Calculated properties

With GGA-PBE, we obtain for ordered Zr₀.₅Ti₀.₅O₂ (P4̄m2, #115) (remark: doubtful) a directionally averaged hole effective mass (harmonic mean) of 1.629 mₑ. Calculations on InS (C2/m, #12) (+1% biaxial strain in (001), no Poisson relaxation) with r2SCAN+rVV10 yield a directionally averaged hole effective mass (harmonic mean) of 0.386 mₑ, an E_strain of 2.231 meV/atom and an average in-plane normal stress (+ tensile, − compressive) of 1.491 GPa. With GFN1-xTB (tight binding), we obtain for ordered Sn₀.₂Si₀.₈C (R3m, #160) (-0.5% isotropic strain within the (0001) plane) a directionally averaged hole effective mass (harmonic mean) of 1.154 mₑ, an E_strain of 0.911 meV/atom and an average in-plane normal stress (+ tensile, − compressive) of -2.510 GPa. With r2SCAN+rVV10, we obtain for paraelectric SbSI (Pnma, #62) (under uniaxial strain of +2.4% in the [010] direction, other dimensions fixed) (remark: doubtful) a directionally averaged hole effective mass (harmonic mean) of 0.576 mₑ. With mBJ, we obtain for beta-Si₃N₄ (+1% isotropic strain within the (101̄0) plane) a directionally averaged hole effective mass (harmonic mean) of 1.186 mₑ. With GGA-PBEsol, we obtain for sulvanite Cu₃NbS₄ a directionally averaged hole effective mass (harmonic mean) of 0.751 mₑ. With TPSS, we obtain for Ba₃ZrTi₂O₉ (Amm2, #38) (remark: doubtful) a directionally averaged hole effective mass (harmonic mean) of 1.424 mₑ. Calculations on TiSiC₂ (P3m1, #156) with r²SCAN yield a directionally averaged hole effective mass (harmonic mean) of 0.667 mₑ.